- Co₂B₂O₃Se₃ (P1): r2SCAN+rVV10 E_f -1.39 eV per atom
- Cu2MgGeTe4 (I-42m): r2SCAN+rVV10 bulk modulus B 53 GPa
- copper iron rhodium oxide (Cu₅FeRh₆O₁₃) (Pmn2₁): r2SCAN+U mass per unit volume 6.80 g/cm^3, energy relative to competing phases 21 meV per atom
- CuGe₂N₃ (Cmc2₁): DFT (r2SCAN) mass per unit volume 5.70 g/cm^3, energy of cohesion 4.36 eV per atom
- zinc scandium nitride (Zn₃ScN₃) (P6₃/mmc): DFT (r2SCAN) net magnetization 0.00 μ_B/atom
- Sr₂ZnO₂(SeO₄) (P2₁/c): DFT (r2SCAN) calculated electronic band gap 2.41 eV
- bismuth iridium oxide (Bi₂IrO₇) (Cmmm): r2SCAN+rVV10 (remark: the magnetic order is undecided) largest site-resolved magnetic moment 0.47 Bohr magnetons, saturation magnetization 0.11 T, absolute value of the spin polarization at E_F 4 %, energy by which FM order is favored over the best competing order 2 meV per magnetic atom
- aluminum molybdenum oxide (AlMo₃O₆) (P-62m): DFT (r2SCAN) volume 10.7 Å³/atom
- iron gallium molybdenum oxide (FeGaMoO₆) (P-6m2): r2SCAN+U net magnetization 0.00 μ_B/atom
- BF₃·HF (P-1): r2SCAN+rVV10 net magnetization 0.00 μ_B/atom
- palladium indium fluoride (PdInF₅) (Pnna): DFT (r2SCAN) largest site-resolved magnetic moment 1.41 Bohr magnetons, saturation magnetization 0.00 T, energy by which FM order is favored over the best competing order -3 meV per magnetic atom
- magnesium vanadium sulfide (MgV₆S₁₂) (P2₁/m): DFT (r2SCAN) E_f -1.13 eV per atom